First-principles data

Calculations on the reaction Mo(PhMe)2* → Mo(cyclo[C(CH2)CHCHCHCHCH])(PhMe)* + H* on Mo(110) precovered with 9.1 O per nm² (periodic surface cell of 1.75 square nanometres) with harmonic transition-state theory on RPBE//rev-vdW-DF2 (remark: the barrier may be too high, as the path starts above the reactants' lowest state; the layer rearranges into a higher form than its reference, and a lower one may exist; any barrier to entering the layer is left out) yield a log10 of the reactive uptake coefficient at 300 °C, excluding site blocking by the layer of -22.1.

With ωB97M-V/SMD//B3LYP-D4, we obtain for the intermediate in the aqueous cleavage of the Si-O bond of Si(OH)3-OPO(OH)2 (a cluster model of phosphosilicate glass) by HF2⁻ with NH4⁺ (3 further explicit waters, etchant at 1 mol/L, its parts already together, associative path; at this point: adduct) a Wiberg bond order (WBO) of the silicon–oxygen bond to the leaving group of 0.49, an intrinsic atomic orbital (IAO) charge on the Si center of 1.93 e, a charge of the departing O atom in the intrinsic atomic orbital basis of -0.99 e and a Wiberg bond index of the newly formed Si–F bond of 0.50.

With hybrid DFT (HSE06), we obtain for a H interstitial neighboring a Ta substitutional on Hf in ordered Hf₀.₅Zr₀.₅O₂ (Pc, no. 7) (chemically ordered alloy, most stable configuration at every charge state) (remark: the supercell may bias an open shell's anisotropy; not checked against measurements) a defect level E(0/-1) − E_v, hydrostatic strain with ΔV/V₀ = -1.5% of 4.843 eV, a defect level E(0/-1) − E_v, hydrostatic strain with ΔV/V₀ = +1.5% of 4.722 eV, an ε(0/-1) − E_VBM at -2% biaxial (001) strain of 4.686 eV, a defect level E(0/-1) − E_v, uniaxially stressed along [100] to -1% strain of 4.759 eV and a defect level E(0/-1) − E_v, uniaxially stressed along [100] to +1% strain of 4.801 eV.

Calculations on the reaction Ni(tmeda)* → Ni* + tmeda* on Al-terminated Ni2Al3(10-11) (tmeda: tetramethylethylenediamine) with RPBE//rev-vdW-DF2 (remark: this method puts whole depositions too far uphill) yield a reaction energy for separately adsorbed reactants and products of 0.31 eV.

With ωB97M-V/SMD//B3LYP-D4 with 12 explicit outer waters, we obtain for [Ce(C₂H₃O₂)₂(H₂O)₆]²⁺ in aqueous solution (bicapped square antiprismatic, singlet, ligand bound by 4 carboxyl O; ligand, in any protonation state: acetate) a total IAO charge of the explicit outer hydration shell of 0.56 e.

With DFT (r2SCAN), we obtain for an In atom (bonded to 7 O; to 6 O without the defect; 2.82 Å from the defect) at interstitial H (charge -1; as a hydroxyl; nearest metals In at 2.5 Å, In at 2.5 Å, In at 2.6 Å, In at 2.8 Å and In at 3.2 Å) in a-InGaO (In:Ga = 3:1) (remark: not checked against measurements; a learned potential made the glass; metals trap two of the electrons, and in HSE06 such forms are almost never as stable as charge +1; includes a lasting rearrangement of the glass; without the cell's charged background, about 0.2 eV higher per unit of positive charge; with the core hole its sign may differ) an In 1s BE shift (initial state only) vs. mean In BE of the defect-free film of -0.13 eV and a defect-induced initial-state shift in the In 1s binding energy of the same atom of 0.01 eV.

Calculations on the gas-phase silylation Rh(acac)(COD) + SiHCl₃ → Rh(SiCl₃)(COD) + Hacac (Hacac: acetylacetone (enol), acac: acetylacetonate, cod: 1,5-cyclooctadiene) with r²SCAN-D4//ωB97X-D3(BJ) (remark: not checked against measurements) yield an enthalpy of the singlet transition state for step 1 of 2 relative to the separated reactants at 298 K of 17.6 kJ mol⁻¹.

Calculations on S_N at a c-type screw threading dislocation in AlN (P6₃mc, no. 186) (b = [0001], line direction [0001], lowest-energy core found, one defect every 10.0 Å along the line) with DFT (r2SCAN) (remark: this method missed its lab check in Si) yield an E_b to the dislocation (q = +1, E_b > 0 attractive) of 3.10 eV.

Calculations on the etch step (*O)3SiCl + HF(g) + NH3(g) → (*O)2SiClF + *OH + NH3(g) (HF breaking the Si-O back bond, with NH3 as the proton's relay) on Cl/α-cristobalite SiO₂(101) at a coverage of 4.9 nm⁻² (lateral cell size: 1.63 nm²) with HSE06-D3(BJ)//r²SCAN+rVV10 with a CCSD(T) cluster correction (remark: not checked against measurements; a better way to the gas may need less) yield a desorption energy of the gas-phase product of 0.56 eV.

With binary-encounter-Bethe (BEB) theory on G0W0 levels//ωB97X-D3(BJ), we obtain for gaseous Y(MeCp) (name: (methylcyclopentadienyl)yttrium) (remark: not checked against measurements; a ground state's spin is unsure) a total electron impact ionisation cross-section at 50 eV of 21.4 Å², a total electron impact ionisation cross-section at 70 eV of 21.5 Å², a total electron impact ionisation cross-section at 100 eV of 20.2 Å², a total electron impact ionisation cross-section at 200 eV of 15.4 Å², a total electron impact ionisation cross-section at 500 eV of 8.78 Å² and a total electron impact ionisation cross-section at 1000 eV of 5.27 Å².

Calculations on gaseous MoCl5(thf) (name: pentachloro(tetrahydrofuran)molybdenum) with ωB97X-D3(BJ) yield a stockholder (Hirshfeld) charge on Mo of 0.66 e, a lowest Hirshfeld partial charge on any Cl atom of -0.21 e, a max. Hirshfeld charge on one Cl atom of -0.13 e, a Hirshfeld charge on the tetrahydrofuran ligand of 0.22 e, a Mo Hirshfeld spin population of 0.78 and a minimum Cl atomic spin population (Hirshfeld) of -0.01.

Calculations on a Ge vacancy near the HfO₂/Ge(001) interface (on the Ge side, 4.7 Å from interface 1 (HfO₂ on the top (001) face of Ge), site with 4 Ge nearest neighbors) with hybrid DFT (HSE06) (remark: one site in one model; not converged with the cell's size; this method missed its lab check) yield a U_eff = E(q+1) + E(q−1) − 2E(q) at q = 0 of 0.35 eV, a U_eff = E(q+1) + E(q−1) − 2E(q) at q = -1 of 0.07 eV, a U_eff = E(q+1) + E(q−1) − 2E(q) at q = -2 of 0.57 eV and a U_eff = E(q+1) + E(q−1) − 2E(q) at q = -3 of 0.28 eV.